Computed values

[r2SCAN+DMFT at 600 K, paramagnetic] FeInZr2AsO5 (space group P2_1/c), double counting: following, bands: r2scan, kelvin: 600: DMFT-calculated electronic gap of the paramagnet = 0.0 eV, long-time μ_loc (DMFT) = 1.89 Bohr magnetons, DMFT instantaneous local magnetic moment = 2.46 Bohr magnetons